At the HSE06 on r²SCAN+rVV10 geometries level, polar o-ZrO2 co-doped on the cation sublattice with In (12.5%) and Ta (12.5%) (stress-free, one quasi-random Zr24In4Ta4O64 cell, uniform polarization reversal through the tetragonal structure) (remark: not checked against measurements) shows a switching barrier of 47.6 meV per formula unit.

At the r2SCAN meta-GGA level, polar orthorhombic (Pca21) ZrO2 with Y on 6.25% of the cation sites and compensating vacancies on 1.56% of the O sites ((001) film at -2% biaxial strain, one quasi-random Zr30Y2O63 cell, uniform polarization reversal with oxygen crossing the cation planes, through Pbcm) (remark: not checked against measurements) shows a switching barrier of 130.8 meV per formula unit, an energy of the reversed state relative to the start, with the dopants left in place of 2.2 meV per formula unit and a spontaneous polarization (half the charge switched along c) of 66.4 μC/cm².

According to r²SCAN+rVV10, Hf-doped wurtzite Al0.67Sc0.33N with Hf on 6.25% of cation sites and charge-compensating vacancies on 2.08% of cation sites (stress-free, one quasi-random Al28Sc16Hf3N48 cell, lowest unconstrained path found for polarization reversal in 48 formula units) (remark: not checked against measurements) has a switching barrier of 46.0 meV per formula unit.

According to r2SCAN meta-GGA, Pca2₁ ZrO2 with 6.25% Ce on the cation sites ((111) film at 0% biaxial strain, one quasi-random Zr30Ce2O64 cell, lowest unconstrained path found for polarization reversal in 32 formula units) (remark: not checked against measurements) has a switching barrier of 30.5 meV per formula unit.

At the DFT (PBEsol) level, HfO2 (Pca2₁) ((011) film at -1% biaxial strain, uniform polarization reversal with oxygen crossing the cation planes, through Pbcm) (remark: not checked against measurements) shows a switching barrier of 171.5 meV per formula unit and a spontaneous polarization (half the charge switched along c) of 66.8 μC/cm².

According to r2SCAN meta-GGA, hexagonal wurtzite GaN with compensating cation and N vacancies at sublattice site fractions of 2.08% and 2.08% respectively (stress-free, Ga47N47 cell, uniform polarization reversal through the layered hexagonal structure) (remark: not checked against measurements) has a switching barrier of 424.2 meV per formula unit and an energy of the reversed state relative to the start, with the dopants left in place of -0.1 meV per formula unit.

According to r²SCAN+rVV10, Pca2_1 Hf0.5Zr0.5O2:(Gd,Si) with 6.25% Gd and 3.12% Si on the cation sublattice and 1.56% charge-compensating V_O on the O sublattice (stress-free, one quasi-random Zr15Hf14Gd2SiO63 cell, lowest unconstrained path found for polarization reversal in 32 formula units) (remark: not checked against measurements) has a switching barrier of 26.4 meV per formula unit.

According to r2SCAN meta-GGA, wurtzite Al0.67Sc0.33N with Mg on 8.33% of the cation sites and Hf on 8.33% of the cation sites (stress-free, one quasi-random Al24Sc16Hf4Mg4N48 cell, lowest unconstrained path found for polarization reversal in 48 formula units) (remark: not checked against measurements) has a switching barrier of 25.7 meV per formula unit.